Simulation summary

Task: estimate the RPBE//rev-vdW-DF2 result for CH₃O overlayer on NiSi(111) with both Ni and Si exposed (slab cell with a surface area of 1.16 nm²) (remark: not checked against measurements).
Answer: ΔEf per adsorbate at θ = 0.9 nm⁻² (ref. CH₄(g), H₂O(g), H₂(g)) 0.23 eV, ΔEf per adsorbate at θ = 2.6 nm⁻² (ref. CH₄(g), H₂O(g), H₂(g)) 0.24 eV, ΔEf per adsorbate at θ = 4.3 nm⁻² (ref. CH₄(g), H₂O(g), H₂(g)) 0.50 eV, ΔEf per adsorbate at θ = 5.2 nm⁻² (ref. CH₄(g), H₂O(g), H₂(g)) 0.54 eV and ΔEf per adsorbate at θ = 7.8 nm⁻² (ref. CH₄(g), H₂O(g), H₂(g)) 0.87 eV

Q: What does rev-vdW-DF2 give for MeCp-covered Rh(111) (slab cell with a surface area of 1.01 nm²) (remark: not checked against measurements; a forced packing, past saturation)?
A: The mean formation energy per adsorbate at 4.0 per nm², against CH₄(g) and H₂(g) is 5.34 eV.

Q: What does RPBE//rev-vdW-DF2 give for an adlayer of HCOO on Ru(10-11) (0.93 nm² cell)?
A: The ΔEf per adsorbate at θ = 7.6 nm⁻² (ref. H₂O(g), CH₄(g), H₂(g)) is 1.81 eV, the ΔEf per adsorbate at θ = 8.6 nm⁻² (ref. H₂O(g), CH₄(g), H₂(g)) is 2.13 eV and the ΔEf per adsorbate at θ = 10.8 nm⁻² (ref. H₂O(g), CH₄(g), H₂(g)) is 2.76 eV.

Q: What does r2SCAN+rVV10//rev-vdW-DF2 give for the OH(ads) layer on ZrSi₂(021) (Si-term., c < a < b) (slab cell with a surface area of 0.92 nm²) (remark: not checked against measurements; the surface itself rearranges; at best metastable in rev-vdW-DF2; may be far too high, as forms that rebuild the surface were set aside)?
A: The mean formation energy per adsorbate at 17.5 per nm², against H₂O(g) and H₂(g) is -1.10 eV.

Task: estimate the optB88-vdW//rev-vdW-DF2 result for I-covered TaSi₂(101̄2) surface with Si termination (atomic I adlayer) (slab cell with a surface area of 1.53 nm²) (remark: not checked against measurements).
Answer: average formation energy per adsorbate at a coverage of 0.7 nm⁻², relative to gas-phase I2 -1.57 eV, average formation energy per adsorbate at a coverage of 2.6 nm⁻², relative to gas-phase I2 -1.59 eV, average formation energy per adsorbate at a coverage of 3.9 nm⁻², relative to gas-phase I2 -1.56 eV, average formation energy per adsorbate at a coverage of 5.2 nm⁻², relative to gas-phase I2 -1.56 eV and average formation energy per adsorbate at a coverage of 6.5 nm⁻², relative to gas-phase I2 -1.42 eV

Q: What does optB88-vdW//rev-vdW-DF2 give for an atomic hydrogen overlayer on the silicon-terminated (021) face of C49-TiSi₂ (unit cell with a < c < b) (slab cell with a surface area of 1.36 nm²) (remark: not checked against measurements; lies above a mixture of thinner and denser layers in rev-vdW-DF2)?
A: The average formation energy per adsorbate at a coverage of 7.4 nm⁻², relative to gas-phase H₂ is -0.22 eV.

Task: estimate the rev-vdW-DF2 result for an adlayer of CoCp on Co/Si-terminated CoSi(100) (slab cell with a surface area of 1.17 nm²) (remark: not checked against measurements; a forced packing, past saturation).
Answer: average formation energy per adsorbate with respect to solid Co, CH₄ gas and H₂ gas, 5.1 adsorbates/nm² 5.87 eV

Q: What does r2SCAN+rVV10//rev-vdW-DF2 give for CHC adlayer on Si-terminated NbSi₂(101̄2) (slab cell with a surface area of 1.53 nm²) (remark: not checked against measurements)?
A: The mean formation energy per adsorbate at 0.7 per nm², against CH₄(g) and H₂(g) is 2.38 eV, the mean formation energy per adsorbate at 2.6 per nm², against CH₄(g) and H₂(g) is 2.55 eV, the mean formation energy per adsorbate at 3.3 per nm², against CH₄(g) and H₂(g) is 2.64 eV and the mean formation energy per adsorbate at 3.9 per nm², against CH₄(g) and H₂(g) is 2.73 eV.

Q: What does r2SCAN+rVV10//rev-vdW-DF2 give for CH₃O* on Ni-terminated δ-Ni₂Si(100) (b < a < c) (slab cell with a surface area of 1.05 nm²) (remark: not checked against measurements)?
A: The ΔEf per adsorbate at θ = 1.0 nm⁻² (ref. CH₄(g), H₂O(g), H₂(g)) is 0.31 eV, the ΔEf per adsorbate at θ = 2.9 nm⁻² (ref. CH₄(g), H₂O(g), H₂(g)) is 0.33 eV, the ΔEf per adsorbate at θ = 3.8 nm⁻² (ref. CH₄(g), H₂O(g), H₂(g)) is 0.35 eV, the ΔEf per adsorbate at θ = 5.7 nm⁻² (ref. CH₄(g), H₂O(g), H₂(g)) is 0.48 eV, the ΔEf per adsorbate at θ = 7.6 nm⁻² (ref. CH₄(g), H₂O(g), H₂(g)) is 0.56 eV and the ΔEf per adsorbate at θ = 10.5 nm⁻² (ref. CH₄(g), H₂O(g), H₂(g)) is 0.97 eV.

Task: estimate the RPBE//rev-vdW-DF2 result for Mo(321) with an adlayer of Si atoms (slab cell with a surface area of 1.11 nm²).
Answer: mean formation energy per adsorbate at 0.9 per nm², against SiH₄(g) and H₂(g) -1.51 eV, mean formation energy per adsorbate at 2.7 per nm², against SiH₄(g) and H₂(g) -1.50 eV, mean formation energy per adsorbate at 5.4 per nm², against SiH₄(g) and H₂(g) -1.47 eV, mean formation energy per adsorbate at 6.3 per nm², against SiH₄(g) and H₂(g) -1.32 eV, mean formation energy per adsorbate at 8.1 per nm², against SiH₄(g) and H₂(g) -1.15 eV and mean formation energy per adsorbate at 10.8 per nm², against SiH₄(g) and H₂(g) -0.98 eV

Q: What does r2SCAN+rVV10//rev-vdW-DF2 give for an adlayer of Me-amd on Al/Ni-terminated NiAl(110) (0.94 nm² cell, Me-amd: N,N'-dimethylacetamidinate) (remark: not checked against measurements)?
A: The ΔEf per adsorbate at θ = 1.1 nm⁻² (ref. CH₄(g), NH₃(g), H₂(g)) is 3.71 eV, the ΔEf per adsorbate at θ = 2.1 nm⁻² (ref. CH₄(g), NH₃(g), H₂(g)) is 3.76 eV, the ΔEf per adsorbate at θ = 3.2 nm⁻² (ref. CH₄(g), NH₃(g), H₂(g)) is 3.91 eV and the ΔEf per adsorbate at θ = 4.3 nm⁻² (ref. CH₄(g), NH₃(g), H₂(g)) is 4.31 eV.

Q: What does RPBE//rev-vdW-DF2 give for an adlayer of OH on Ir(111) (1.03 nm² cell) (remark: lies above a mixture of thinner and denser layers in rev-vdW-DF2)?
A: The mean formation energy per adsorbate at 5.8 per nm², against H₂O(g) and H₂(g) is 0.44 eV, the mean formation energy per adsorbate at 7.8 per nm², against H₂O(g) and H₂(g) is 0.48 eV, the mean formation energy per adsorbate at 11.6 per nm², against H₂O(g) and H₂(g) is 0.46 eV and the mean formation energy per adsorbate at 13.6 per nm², against H₂O(g) and H₂(g) is 0.48 eV.